First-principles data

crystal  symmetry  system  functional  result
YNi2SiP  I4mm  neutral Si vacancy, 25-atom cell, from the pure elements  r2SCAN  defect formation enthalpy ΔHf 2.62 eV
lanthanum iron gallium germanide La3FeGa3Ge2  #157  neutral point defect Ga_Ge, vs. pure elements, 27 atoms/cell  PET-OMat-S (machine-learned potential)  defect formation enthalpy ΔHf 0.50 eV
RuCo2Ni  P-6m2  -  PBEsol  bulk elastic modulus 254 GPa
rubidium silver iodide RbAgI2  #119  -  r2SCAN  conduction-band effective mass 0.27 mₑ